DFT results

compound; functional; remark; result
Fe-Co-B metallic glass (34 at.% Co and 11 at.% B, balance Fe); r²SCAN; "a learned potential made the glass; this method failed its lab check"; κL(300 K) 0.96 W/m·K
amorphous lanthanum yttrium aluminum oxide (La0.75Y0.13Al0.12O1.5); r2SCAN with HSE06's shift; a learned potential made the glass; "theoretical optical gap E_opt from Tauc extrapolation 5.053 eV; n (λ = 633 nm) 2.024"
amorphous Si86Sr8Al6 oxide; r2SCAN+rVV10; "a learned potential made the glass; the cells have voids"; "harmonic lattice specific heat CV at 100 K 0.257 J/(g K); harmonic lattice specific heat CV at 150 K 0.397 J/(g K); harmonic lattice specific heat CV at 200 K 0.514 J/(g K); harmonic lattice specific heat CV at 250 K 0.611 J/(g K); harmonic lattice specific heat CV at room temperature 0.693 J/(g K); harmonic lattice specific heat CV at 400 K 0.818 J/(g K)"
a-Se-Ge-Si-Sb (27 at.% Ge, 14 at.% Si and 11 at.% Sb, balance Se); a learned potential; -; "density (d) 4.250 g/cm³; number density 34.195 atoms/nm³; mean coordination number 2.962"